When the reaction O-SiHCl2* + H2O → O-SiHCl(OH)* + HCl (co-reactant's ligand exchange; following O-H* + SiHCl3 → O-SiHCl2* + HCl; the grafted Si is bonded to one O of the surface) on α-cristobalite SiO2(101) with single silanols (one OH per surface Si) at 4.9 per nm² (surface cell area 1.63 nm²) is calculated with r2SCAN+rVV10 (remark: the saddle covers only part of the step), the ZPE(TS) − ZPE(adsorbed state) is 0.00 eV and the zero-point vibrational energy (ZPVE) correction to the TS energy, relative to the separated reactants is 0.12 eV. When β-Si3N4(0001) terminated by 6.0 OH and 6.0 NH per nm², after substitution of 0.7 OH per nm² by Cl (surface unit cell of 1.50 nm²) is calculated with r2SCAN+rVV10 (remark: from a provisional projection; the starting surface has a lower form), the mean ICOHP per Cl-Si bond, added Cl with 1 Si neighbors is -7.38 eV and the average Cl–Si ICOBI of added Cl atoms coordinated to 1 Si is 0.83. We ran r2SCAN+rVV10 on B2H6 on hydroxylated monoclinic ZrO2(-111) with 4.5 bridging OH per nm² (undissociated, 0.75 molecules/nm²) (remark: not checked against measurements; at best metastable, as a reacted form is lower in r2SCAN+rVV10) and found that its E_ads (negative for stable adsorption) is -0.54 eV. We ran rev-vdW-DF2 on Al(CH3)F adsorbed on the (110) facet of Al3Ta with Al as the terminating layer (remark: this method missed its lab check) and found that its formation energy (reference phases: Al(s), CH4(g), HF(g), H2(g)) is -1.72 eV. We ran r2SCAN+rVV10 on the ligand transfer F* + NbCl5 → Cl* + NbFCl4, which hands Cl to a top Ga atom (originally bonded to 3 F and 2 O) on fluorinated β-Ga2O3(010) with 11.6 F/nm² (surface unit cell of 1.37 nm²) (remark: the surface is metastable, as it has a lower form) and found that its Bader charge of the reacting F atom at the transition state is -0.71 e, its Bader charge of the reacting Nb atom at the transition state is 2.54 e and its Bader charge of the reacting Cl atom at the transition state is -0.59 e. We ran PBEsol on rescaled r2SCAN geometries on the bound N–vacancy pair, with the vacancy on the Ni site, in nickel monosilicide in Pnma, #62 (remark: not checked against measurements) and found that its log10 of the vacancy concentration per host atom required to trap 50% of the N at 100 °C is -24.9, its log10 of the vacancy concentration per host atom required to trap 50% of the N at 400 °C is -13.9 and its log10 of the vacancy concentration per host atom required to trap 50% of the N at 800 °C is -8.9. When thermal atomic layer deposition of Rh on Rh(111) using [RhCl(PF3)2]2 and Zn(C2H5)2 (doses: 10 Pa for 2 s then 100 Pa for 10 s, with 5 s purges) is calculated with a mean-field microkinetic model on rev-vdW-DF2 (worse than guessing on published processes) (remark: this model missed its lab check; saturation is unsure, as dense layers rebuild the surface; unlimited, CVD-like growth from an endless supply of gas, with solid C favoured), the net Rh loading per cycle at T = 300 °C is 34 atoms/nm² and the net Rh loading per cycle at T = 400 °C is 3.8 atoms/nm². When an O atom (bonded to 1 Ga and 3 Zn; 2.63 Å from the defect) at an O vacancy holding two H (charge +2; as one H on metal and a hydroxyl; the missing O was bonded to 1 Ga and 3 Zn; nearest metals Ga at 1.9 Å, Zn at 1.9 Å, Zn at 2.1 Å, Zn at 2.8 Å and Zn at 3.3 Å) in Ga-Zn-O in the amorphous phase (Ga:Zn at. ratio 1:2) is calculated with HSE06 on r2SCAN geometries (remark: such values missed their lab check; a learned potential made the glass), the oxygen-17 quadrupolar coupling C_Q is -2.36 MHz. When an In atom (neighbours O at 2.03, 2.13, 2.15, 2.17 and 2.24 Å; nearest metal Ga at 3.17 Å; 4.13 Å from the defect) at an O vacancy (charge +1; the missing O was bonded to 1 In, 2 Ga and 1 Zn; nearest metals Ga at 1.9 Å, Zn at 2.0 Å, In at 2.3 Å, Ga at 2.5 Å and Ga at 3.1 Å) in amorphous In-Ga-Zn-O (In:Ga:Zn = 1:2:1) is calculated with DFT-r2SCAN (remark: not checked against measurements; a learned potential made the glass; this method's Ga and In couplings were 30 to 70% too small in two measured radicals; the isotropic part lacks core polarization; this form is never the stable one in HSE06), the isotropic ¹¹⁵In HFCC is 145 MHz, the A_min(¹¹⁵In) (hyperfine principal value of smallest magnitude) is 143 MHz, the intermediate-magnitude principal value of the ¹¹⁵In hyperfine tensor is 144 MHz and the ¹¹⁵In hyperfine interaction along the principal axis of strongest coupling is 148 MHz. When a Ga atom (bonded to 4 O; 3.26 Å from the defect) at an O vacancy (charge 0; the missing O was bonded to 1 Ga and 2 Zn; nearest metals Ga at 1.6 Å, Zn at 1.6 Å, Zn at 1.7 Å, Zn at 3.2 Å and Ga at 3.3 Å) in amorphous Ga-Zn oxide (Ga:Zn = 1:5) is calculated with DFT-r2SCAN (remark: such values missed their lab check; a learned potential made the glass), the ⁷¹Ga quadrupole coupling C_Q (eQV_zz/h) is 26.3 MHz and the quadrupolar asymmetry is 0.62. When a Hf atom (bonded to 4 F, and to N of the surface) of intact adsorbed HfF4 on bare TiN(100) (coverage 0.86 per nm²) is calculated with PBEsol ΔSCF on r2SCAN+rVV10 geometries (remark: not checked against measurements; less sure for a transition metal in a compound), the work-function-corrected Hf 4f7/2 binding energy shift vs. Hf with 4 bonded F neighbours in HfF4 vapour (Φ of the adsorbate-free surface added) is -5.69 eV. We ran ωB97M-V//ωB97X-D3(BJ) on the gas-phase dissociation nBuNH2⁺ → nPr⁺ (rearranged) + CH2NH2 (parent molecule: butylamine) (remark: not checked against measurements) and found that its dissociation energy D_0 is 1.95 eV.